When the Pᵢ defect in fluorite cerium dioxide is calculated with HSE06 hybrid DFT (remark: this charge state isn't settled), the nearest-neighbour P–O distance, charge state +5 is 1.52 Å, the nearest-neighbour P–O distance, charge state +4 is 1.52 Å, the nearest-neighbour P–O distance, charge state 0 is 1.59 Å and the nearest-neighbour P–O distance, charge state -1 is 1.63 Å.